Computed values

crystal, system, method, remark, result
amorphous indium gallium oxide with an atomic In:Ga ratio of 1:1, "Ga atom (bonded to 4 O; 3.05 Å from the defect) at an O vacancy holding two H (charge +2; as one H on metal and a hydroxyl; the missing O was bonded to 3 Ga; nearest metals Ga at 1.9 Å, Ga at 2.0 Å, Ga at 2.4 Å, In at 3.3 Å and Ga at 3.3 Å)", LAK on r²SCAN geometries, such values missed their lab check; a learned potential made the glass, gallium-71 quadrupolar coupling C_Q 12.3 MHz
amorphous gallium zinc oxide with an atomic Ga:Zn ratio of 2:1, "Ga atom (bonded to 5 O at 1.87 to 1.98 Å), defect-free, quenched sample 7", DFT (r2SCAN), such values missed their lab check; a learned potential made the glass, gallium-71 quadrupolar coupling C_Q -7.1 MHz; EFG asymmetry parameter η 0.71
amorphous gallium zinc oxide with an atomic Ga:Zn ratio of 1:1, "Ga atom (bonded to 5 O; to 4 O without the defect; 3.92 Å from the defect) at interstitial H (charge -1; as a hydroxyl; nearest metals Ga at 2.5 Å, Zn at 2.6 Å, Zn at 2.7 Å, Ga at 2.7 Å and Ga at 3.6 Å)", HSE06 on r²SCAN geometries, such values missed their lab check; a learned potential made the glass; metals trap two of the electrons; includes a lasting rearrangement of the glass, gallium-71 quadrupolar coupling C_Q 13.3 MHz
amorphous In-Ga-Zn oxide (In:Ga:Zn = 2:3:1), "Ga atom (bonded to 5 O at 1.82 to 2.12 Å), defect-free, quenched sample 5", HSE06 on r²SCAN geometries, such values missed their lab check; a learned potential made the glass, gallium-71 quadrupolar coupling C_Q -14.8 MHz